DFT results

Compound  Space group  Method  Average of the 3 shortest interatomic distances from the Ge site [Å]
BCl<sub>5</sub>GeH<sub>3</sub>NSi  P2<sub>1</sub>/m, No. 11  r2SCAN+D3(BJ)  1.510
CdGe<sub>2</sub>I<sub>2</sub>O<sub>2</sub>  C2/m, No. 12  r2SCAN+rVV10  2.088